DFT results

compound & symmetry & system & functional & remark & result \\
\hline
hexagonal TaFeGe & #186 & (11-20) surface plane, 8.1 Å slab & HSE06 & - & vacuum work function 4.51 eV \\
rhombohedral In2AuCoSb2 & #166 & - & r2SCAN & - & lattice constant a 4.467 Å; unit cell dimension c 23.29 Å; mass density 9.027 g/cm3; mean nearest-neighbour distance 2.643 Å; minimum interatomic distance 2.521 Å \\
hexagonal CaLaRh4In2 & #187 & neutral La_In, 32-atom supercell & PBEsol & - & average DOS within approximately ±0.4 eV of the Fermi level 0.664 states/eV per atom \\
Re2SSeTe2 & P-1 & - & LDA & doubtful: it includes the strain energy of another functional's geometry & ΔHf -0.35 eV/atom \\
monoclinic HfTi3Mo2C4N2 & #5 & - & MACE-MPA-0 (machine-learned potential) & doubtful: the cell and its end members may not have kept one structure & ΔH_mix relative to Hf2MoC2N (Imm2) and Ti2MoC2N (Imm2) 12.52 meV/atom \\
Ta2NiSi2 & C2/m & - & r2SCAN & - & minimum interatomic distance 2.211 Å \\
orthorhombic Sr4RuGaO8 & #65 & - & r2SCAN & not the ground state & lattice constant a 5.528 Å; lattice parameter b 12.47 Å; unit cell dimension c 5.527 Å \\
vacancy-ordered double perovskite Rb2PdBr6 & Fm-3m & (110) surface, 3.6 Å film & HISS & - & calculated Eg^dir 2.668 eV \\
cubic Ti12Zn2AlGa & #202 & - & r2SCAN & - & average DOS within approximately ±0.4 eV of the Fermi level 1.107 states/eV per atom; ΔH_mix relative to Ti6ZnGa (Pm-3) and Ti6ZnAl (Pm-3) -0.013 meV/atom \\
orthorhombic NiSi2P3 & #44 & (100) surface plane, 5.2 Å slab & PBEsol & - & surface formation energy 1.03 J/m² \\
tetragonal Nb2VAu2 & #139 & neutral Nb_V, 25-atom cell, μi = μi(pure element) & PBEsol & - & defect formation enthalpy ΔHf -0.16 eV \\
Ba3Au & R-3m & (11-20) surface, 9.2 Å film & PBEsol & - & surface formation energy 0.45 J/m² \\